{"compound": "Sn1 Ti2 Zn1", "space_group": "C2/m", "method": "rev-vdW-DF2", "D(E) averaged from about 0.4 eV below to about 0.4 eV above EF [states/eV per atom]": 0.797}
{"compound": "Au1 In1 Zr4", "space_group": "P2/m", "method": "optB88-vdW", "D(E) averaged from about 0.4 eV below to about 0.4 eV above EF [states/eV per atom]": 0.966}
{"compound": "ordered Zr0.25Ti0.75Te2", "space_group": "R-3m", "system": "-0.5% uniaxial strain along [1-100]", "method": "DFT-LDA", "remark": "doubtful", "D(E) averaged from about 0.4 eV below to about 0.4 eV above EF [states/eV per atom]": 0.491}
{"compound": "Hg1 Se3 Zn2", "space_group": "I2_12_12_1", "method": "DFT-LDA", "D(E) averaged from about 0.4 eV below to about 0.4 eV above EF [states/eV per atom]": 0.064}
{"compound": "AlIn3NPAs2", "space_group": "Amm2", "method": "r2SCAN meta-GGA", "D(E) averaged from about 0.4 eV below to about 0.4 eV above EF [states/eV per atom]": 0.124, "Al4NPAs2–In4NPAs2 mixing energy (Amm2 endmembers as reference) [meV atom⁻¹]": 75.54}
{"compound": "La6 N1 O1 Sn2", "space_group": "Fm-3m", "method": "GGA-PBEsol", "D(E) averaged from about 0.4 eV below to about 0.4 eV above EF [states/eV per atom]": 0.794, "Hill-averaged shear modulus GH [GPa]": 43.05, "polycrystalline Young's modulus (Hill) [GPa]": 109.0, "maximum phonon frequency at Γ (simulation cell) [cm-1]": 370.4, "La3SnO–La3SnN mixing energy (Pm-3m endmembers as reference) [meV atom⁻¹]": -13.19, "Hill-averaged Poisson ratio": 0.266}
{"compound": "Ge2 Si1 Ti3 W3", "space_group": "P-62m", "method": "WC", "D(E) averaged from about 0.4 eV below to about 0.4 eV above EF [states/eV per atom]": 0.750}
{"compound": "Ga1 Hf1 Sb1", "space_group": "P4/nmm", "method": "HSE06 hybrid DFT", "D(E) averaged from about 0.4 eV below to about 0.4 eV above EF [states/eV per atom]": 0.599, "maximum phonon frequency at Γ (simulation cell) [cm-1]": 183.5}
{"compound": "ZrNb3Ti4Ge4", "space_group": "Amm2", "method": "OFR2", "D(E) averaged from about 0.4 eV below to about 0.4 eV above EF [states/eV per atom]": 0.680}
{"compound": "Al6 Mn1 Re1 Rh4", "space_group": "I4/mmm", "method": "vdW-DF-cx", "D(E) averaged from about 0.4 eV below to about 0.4 eV above EF [states/eV per atom]": 0.399, "spin polarization ratio near the Fermi energy [%]": -29.25, "largest atomic spin magnetic moment [μB]": 2.769}
{"compound": "Pd2B", "space_group": "I4/mcm", "method": "DFT-LDA", "D(E) averaged from about 0.4 eV below to about 0.4 eV above EF [states/eV per atom]": 0.381}
{"compound": "Cu2 Pt1 Ru3 Sc3 Zr3", "space_group": "Imm2", "method": "GGA-PBEsol", "D(E) averaged from about 0.4 eV below to about 0.4 eV above EF [states/eV per atom]": 0.663, "Hill-averaged shear modulus GH [GPa]": 44.66, "polycrystalline Young's modulus (Hill) [GPa]": 122.2, "maximum phonon frequency at Γ (simulation cell) [cm-1]": 268.0, "ScZrRuPt–ScZrRuCu mixing energy (F-43m endmembers as reference) [meV atom⁻¹]": -5.008, "Hill-averaged Poisson ratio": 0.368}